Computed values

compound; space group; system; theory; remark; result; measured
cubic Ba2SbTaO6; #225; -; PBE; -; computed smallest direct gap 1.787 eV; -
CaO; -; +1% biaxial strain parallel to (001); WC; -; "energy relative to the unstrained cell 2.156 meV/atom; mean in-plane stress, positive in tension 2.498 GPa"; -
orthorhombic MoTi; #65; at p = 16 GPa; PBE; -; "longest distance from Ti to its first shell of neighbours 3.095 Å; change in volume -7.520 %"; -
orthorhombic Sn2Ni3Ag3; #25; -; PET-OMat-S (machine-learned potential); -; volume 16.0 Å³ per atom; -
tetragonal TaAu; #123; -; PBEsol; -; bulk modulus 219 GPa; -
cubic OsFeSr2O6; #225; +3% biaxial strain parallel to (111); PBEsol; -; net magnetic moment 0.44 μB per atom; -
TiO2-II; -; uniaxial strain ε = -1% along [001]; LDA; doubtful; mean electron effective mass 1.96 electron masses; unstrained TiO2 (anatase, I41/amd): electron mass = 1 m_e (single crystal)
alpha-ZrSi; #62; -2.4% biaxial strain parallel to (001); PBEsol; -; "longest distance from Si to its first shell of neighbours 2.879 Å; strain normal to the (001) plane 1.254 %"; -